At the GGA-PBEsol level, TaLaCo2N4 (space group No. 119) (P = 6 GPa) shows an average DOS within approximately ±0.2 eV of the Fermi level of 0.985 states/eV per atom, a spin polarization P close to the Fermi level of -56.05 % and a maximum site-projected spin moment of 1.947 μB. At the GGA-PBE level, a sheet of NbS2 (on the lattice of HfS2) shows an average DOS within approximately ±0.2 eV of the Fermi level of 0.923 states/eV per atom. According to GGA-PBEsol, ordered Ta0.5Nb0.5Rh3 (space group No. 123) (remark: doubtful) has an average DOS within approximately ±0.2 eV of the Fermi level of 0.540 states/eV per atom. At the r²SCAN level, Mo2W3Ta (space group No. 38) (+2.25% shear, axes [100] and [001]) shows an average DOS within approximately ±0.2 eV of the Fermi level of 0.402 states/eV per atom, a strain-induced change in total energy of 3.288 meV atom⁻¹ and a tangential stress of 2.825 GPa. According to GGA-PBE, CuAl (space group No. 166) ((10-10) biaxial strain, ε = -0.5%) has an average DOS within approximately ±0.2 eV of the Fermi level of 0.316 states/eV per atom, a strain-induced change in total energy of 0.284 meV atom⁻¹ and an avg. in-plane stress (+ = tension) of -0.729 GPa. At the GGA-PBEsol level, TiWPS (space group P-6m2) shows an average DOS within approximately ±0.2 eV of the Fermi level of 0.730 states/eV per atom. At the GGA-PBE level, ZrSeN2S (space group I-4m2) shows an average DOS within approximately ±0.2 eV of the Fermi level of 0.634 states/eV per atom. According to GGA-PBE, MnRuPt4Al2 (space group R-3m) (remark: doubtful) has an average DOS within approximately ±0.2 eV of the Fermi level of 0.807 states/eV per atom, a spin polarization P close to the Fermi level of 14.51 % and a maximum site-projected spin moment of 3.523 μB. According to LAK, TaVCSi (space group No. 160) ([0001] axis strained uniaxially by +1%) has an average DOS within approximately ±0.2 eV of the Fermi level of 0.877 states/eV per atom and a Fermi velocity averaged over the Fermi surface of 3.534 10⁵ m/s. At the r²SCAN level, Ga2Nb (space group No. 191) shows an average DOS within approximately ±0.2 eV of the Fermi level of 0.501 states/eV per atom and a Fermi velocity averaged over the Fermi surface of 4.607 10⁵ m/s. According to WC, Sn3Se2 (space group P21/m) has an average DOS within approximately ±0.2 eV of the Fermi level of 0.236 states/eV per atom. According to r²SCAN, FeB-type HfSi (space group No. 62) has an average DOS within approximately ±0.2 eV of the Fermi level of 0.208 states/eV per atom. At the GGA-PBEsol level, Zn2FeLa (space group No. 123) (remark: not the ground state; doubtful) shows an average DOS within approximately ±0.2 eV of the Fermi level of 1.180 states/eV per atom. According to GGA-PBE, Ti2YLaSe6 (space group No. 225) has an average DOS within approximately ±0.2 eV of the Fermi level of 0.519 states/eV per atom. At the GGA-PBEsol level, HFeSe2 (space group No. 58) ((001) biaxial strain, ε = +1.6%) shows an average DOS within approximately ±0.2 eV of the Fermi level of 0.497 states/eV per atom, a spin polarization P close to the Fermi level of -1.07 %, a maximum site-projected spin moment of 0.754 μB, a strain-induced change in total energy of 4.471 meV atom⁻¹ and an avg. in-plane stress (+ = tension) of 3.137 GPa. According to LDA, ZrSnS2Te2 (space group No. 187) has an average DOS within approximately ±0.2 eV of the Fermi level of 0.422 states/eV per atom. At the r²SCAN level, Re3Nb (space group No. 65) shows an average DOS within approximately ±0.2 eV of the Fermi level of 0.907 states/eV per atom and a Fermi velocity averaged over the Fermi surface of 5.463 10⁵ m/s. At the GGA-PBEsol level, TlGaAs2 (space group P4/mmm) shows an average DOS within approximately ±0.2 eV of the Fermi level of 0.373 states/eV per atom. According to PW91, MoNbN2 (space group No. 164) ((0001) biaxial strain, ε = +3%) has an average DOS within approximately ±0.2 eV of the Fermi level of 0.492 states/eV per atom. At the GGA-PBEsol level, RuNiAl2 (space group P4/mmm) (+2% biaxial strain in the (110) plane, other dimensions held) shows an average DOS within approximately ±0.2 eV of the Fermi level of 0.360 states/eV per atom, a Fermi velocity averaged over the Fermi surface of 5.191 10⁵ m/s, a strain-induced change in total energy of 13.37 meV atom⁻¹ and an avg. in-plane stress (+ = tension) of 8.409 GPa. According to GGA-PBEsol, Sn2PbBaSe6 (space group No. 123) has an average DOS within approximately ±0.2 eV of the Fermi level of 0.413 states/eV per atom. According to r²SCAN, VRuLa2O6 (space group No. 123) (P = 7.5 GPa) (remark: doubtful) has an average DOS within approximately ±0.2 eV of the Fermi level of 0.371 states/eV per atom, a spin polarization P close to the Fermi level of 90.09 % and a maximum site-projected spin moment of 1.470 μB. At the revPBE level, Ga2NbTi (space group No. 47) ((001) biaxial strain, ε∥ = -2.25%, ε⊥ = 0) shows an average DOS within approximately ±0.2 eV of the Fermi level of 0.452 states/eV per atom and a Fermi velocity averaged over the Fermi surface of 4.997 10⁵ m/s. According to r²SCAN, Ge3C (space group No. 10) ((001) biaxial strain, ε = +2.4%) has an average DOS within approximately ±0.2 eV of the Fermi level of 0.141 states/eV per atom, a strain-induced change in total energy of 11.64 meV atom⁻¹ and an avg. in-plane stress (+ = tension) of 4.285 GPa.